{"formula": "SbRuO3", "sg": "R3c", "xc": "HSE06", "remark": "doubtful: it relaxed to a cell whose proportions differ from the given one's by over 8%", "E_f [eV atom⁻¹]": -0.8}
{"formula": "In3NSb2", "sg": "P3m1", "xc": "r²SCAN", "E_f [eV atom⁻¹]": 0.2}
{"formula": "MgScIrPb", "sg": "F-43m", "xc": "MACE-MPA-0 (machine-learned potential)", "E_f [eV atom⁻¹]": -0.3}
{"formula": "YLu2Cd3", "sg": "P-3m1", "xc": "PET-OMat-S (machine-learned potential)", "E_f [eV atom⁻¹]": -0.3}
{"formula": "YVO4", "sg": "I41/amd", "xc": "LDA", "E_f [eV atom⁻¹]": -3.4}
{"formula": "BaSr2Pb3S6", "sg": "C2/m", "xc": "PET-MAD-S 1.6 (machine-learned potential)", "E_f [eV atom⁻¹]": -1.6}
{"formula": "CoAsS4", "sg": "C2/m", "xc": "LDA", "remark": "doubtful: it includes the strain energy of another functional's geometry", "E_f [eV atom⁻¹]": -0.4}
{"formula": "BaIn2Te2Se2", "sg": "C2", "xc": "r2SCAN+SOC", "E_f [eV atom⁻¹]": -1.1}
{"formula": "Sr2ScSbO6", "sg": "I4/m", "xc": "r2SCAN+rVV10", "E_f [eV atom⁻¹]": -3.0}
{"formula": "Ti7Ge", "sg": "Pm-3", "xc": "LDA", "remark": "doubtful: it includes the strain energy of another functional's geometry", "E_f [eV atom⁻¹]": -0.2}
{"formula": "CoPdB2", "sg": "Amm2", "xc": "r²SCAN", "E_f [eV atom⁻¹]": 0.0}
{"formula": "Nb4CN3", "sg": "P2/m", "xc": "BLYP", "E_f [eV atom⁻¹]": -1.1}
{"formula": "HfAu2Zn", "sg": "Fm-3m", "xc": "MACE-MPA-0 (machine-learned potential)", "E_f [eV atom⁻¹]": -0.4}
{"formula": "Pb3ZnSTe3", "sg": "R3m", "xc": "r²SCAN", "E_f [eV atom⁻¹]": -0.5}
{"formula": "Cd2NH", "sg": "R-3m", "xc": "vdW-DF3-opt1", "E_f [eV atom⁻¹]": 0.5}
{"formula": "Sr2ScNbO6", "sg": "R-3", "xc": "SevenNet-0+D3(BJ) (machine-learned potential)", "E_f [eV atom⁻¹]": -3.2}
{"formula": "Cd4SnTe5", "sg": "Imm2", "xc": "PBEsol", "E_f [eV atom⁻¹]": -0.3}
{"formula": "CoNi2Cu", "sg": "R-3m", "xc": "PET-OMat-S (machine-learned potential)", "E_f [eV atom⁻¹]": 0.0}
{"formula": "SrPdZn2In", "sg": "Imm2", "xc": "MACE-MPA-0 (machine-learned potential)", "E_f [eV atom⁻¹]": -0.4}
{"formula": "Bi2TlO4F", "sg": "C2/m", "xc": "rev-vdW-DF2", "remark": "doubtful: it includes the strain energy of another functional's geometry", "E_f [eV atom⁻¹]": -1.4}
{"formula": "BaZnOS", "sg": "P63mc", "xc": "PBEsol", "E_f [eV atom⁻¹]": -1.8}
{"formula": "Cu3TaS3Se", "sg": "R3m", "xc": "r2SCAN+rVV10", "remark": "doubtful: it includes the strain energy of another functional's geometry", "E_f [eV atom⁻¹]": -0.7}
{"formula": "ZrMo3C4", "sg": "I4/mmm", "xc": "PBEsol", "E_f [eV atom⁻¹]": -0.2}
{"formula": "Cu2NbAs2", "sg": "P-3m1", "xc": "PBEsol", "E_f [eV atom⁻¹]": -0.1}